Calculated properties

formula	space group	system	method	remark	result
NaLiTaNbO6	R3	neutral Li interstitial, 40-atom cell	DFT-PBE	doubtful	total spin magnetic moment of the cell 0.304 Bohr magnetons; largest local magnetic moment (spin contribution) 0.033 Bohr magnetons
BeZnO2	I-42d	neutral Zn vacancy, 32-atom cell	PBEsol+D3	-	total spin magnetic moment of the cell 1.999 Bohr magnetons; largest local magnetic moment (spin contribution) 0.279 Bohr magnetons
ordered Sn0.25Si0.75	P3m1, trigonal	V_Sn× defect, supercell size: 36 atoms	DFT-PBE	doubtful: the moment doesn't fit the electron count, so bands are partly filled on this k-mesh	total spin magnetic moment of the cell 1.154 Bohr magnetons; largest local magnetic moment (spin contribution) 0.153 Bohr magnetons
Ge7Si5	P3m1	Bi substituting for Si (site 4 of 5), 1 in 15	HSE03	doubtful	total spin magnetic moment of the cell 0.990 Bohr magnetons
MgGeN2	R-3m, rhombohedral	Ag_Mg defect, site fraction 1/7	DFT-PBE	-	total spin magnetic moment of the cell 0.999 Bohr magnetons; largest local magnetic moment (spin contribution) 0.239 Bohr magnetons
Nb2Ag2N3F3	C2, monoclinic	Co_Ag defect (next to 3 F and 2 N), dopant: Co, 12.5%	DFT-PBEsol	-	total spin magnetic moment of the cell 2 Bohr magnetons; largest local magnetic moment (spin contribution) 1.832 Bohr magnetons
α-cristobalite GeO2	P4_12_12, tetragonal	Sb_Ge defect, site fraction 1/8	mBJ	-	total spin magnetic moment of the cell 1 Bohr magnetons; largest local magnetic moment (spin contribution) 0.269 Bohr magnetons
Hf2GeSiO8	I-4, tetragonal	Nb_Hf defect (site 1 of 2), site fraction 1/4	revPBE	doubtful	total spin magnetic moment of the cell 1 Bohr magnetons
Cu2SrO2	I4_1/amd, tetragonal	N_O defect, dopant: N, 25%	PBEsol+D3(BJ)	doubtful: the moment doesn't fit the electron count, so bands are partly filled on this k-mesh	total spin magnetic moment of the cell 0.754 Bohr magnetons; largest local magnetic moment (spin contribution) 0.155 Bohr magnetons
corundum-type In2O3	-	Mo_In defect, site fraction 1/16	WC	doubtful: the moment doesn't fit the electron count, so bands are partly filled on this k-mesh	total spin magnetic moment of the cell 2.641 Bohr magnetons; largest local magnetic moment (spin contribution) 2.124 Bohr magnetons
ZrHfSrBaO6	I-4, tetragonal	Nb_Zr defect, site fraction 1/4	DFT-PBE	doubtful: the moment doesn't fit the electron count, so bands are partly filled on this k-mesh	total spin magnetic moment of the cell 0.629 Bohr magnetons; largest local magnetic moment (spin contribution) 0.344 Bohr magnetons
Hf2N2O	I4/mmm	neutral Hf vacancy, 25-atom cell	DFT-PBEsol	doubtful: the moment doesn't fit the electron count, so bands are partly filled on this k-mesh	total spin magnetic moment of the cell 3.063 Bohr magnetons; largest local magnetic moment (spin contribution) 0.309 Bohr magnetons
rhombohedral BiFeO3	R3c	Ge substituting for Bi, 1 in 6	DFT-PBE	doubtful	total spin magnetic moment of the cell 0.275 Bohr magnetons; largest local magnetic moment (spin contribution) 3.716 Bohr magnetons
Zn2SiO4	I-42d	In substituting for Si, 1 in 4	DFT-PBE	-	total spin magnetic moment of the cell 0.999 Bohr magnetons; largest local magnetic moment (spin contribution) 0.118 Bohr magnetons
GaIn2N3	P3m1, trigonal	Ga_i× defect, supercell size: 36 atoms	DFT (LDA)	doubtful: the moment doesn't fit the electron count, so bands are partly filled on this k-mesh	total spin magnetic moment of the cell 0.671 Bohr magnetons; largest local magnetic moment (spin contribution) 0.153 Bohr magnetons
Na2Be3S4	P-6m2	neutral Na vacancy (12-fold site), 27-atom cell	PBEsol+D3(BJ)	doubtful: the moment doesn't fit the electron count, so bands are partly filled on this k-mesh	total spin magnetic moment of the cell 0.550 Bohr magnetons; largest local magnetic moment (spin contribution) 0.063 Bohr magnetons
NbTaK2O6	Fm-3m, cubic	Ru_Ta defect, site fraction 1/4	PBE+U	-	total spin magnetic moment of the cell 3 Bohr magnetons; largest local magnetic moment (spin contribution) 1.673 Bohr magnetons
Al2InP2As	P3m1, trigonal	Pb_In defect, site fraction 1/4	DFT-PBE	doubtful: the moment doesn't fit the electron count, so bands are partly filled on this k-mesh	total spin magnetic moment of the cell 0.570 Bohr magnetons; largest local magnetic moment (spin contribution) 0.064 Bohr magnetons
tetragonal scheelite BiVO4	I41/a	Cl substituting for O, 6.25% Cl	DFT-r2SCAN	-	total spin magnetic moment of the cell 1 Bohr magnetons
ordered CdS0.5Se0.5	P-4m2, tetragonal	V_Cd× defect, supercell size: 32 atoms	DFT-PBEsol	doubtful: the moment doesn't fit the electron count, so bands are partly filled on this k-mesh	total spin magnetic moment of the cell 0.858 Bohr magnetons; largest local magnetic moment (spin contribution) 0.220 Bohr magnetons
β-NaFeO2-type MgSiN2	-	V_N× defect (site 2 of 2), supercell size: 32 atoms	DFT-PBE	-	total spin magnetic moment of the cell 0.999 Bohr magnetons; largest local magnetic moment (spin contribution) 0.139 Bohr magnetons
YAgCs2Cl6	Fm-3m, cubic	Ba_Y defect, site fraction 1/4	DFT-r2SCAN	-	total spin magnetic moment of the cell 1 Bohr magnetons; largest local magnetic moment (spin contribution) 0.159 Bohr magnetons
In3AlP2As2	R3m	Ge substituting for As (next to 3 Al and 1 In), 12.5% Ge	DFT (LDA)	doubtful	total spin magnetic moment of the cell 0.115 Bohr magnetons; largest local magnetic moment (spin contribution) 0.010 Bohr magnetons
SiO2	P6_322, hexagonal	Ag_Si defect, site fraction 1/12	DFT-PBEsol	-	total spin magnetic moment of the cell 3 Bohr magnetons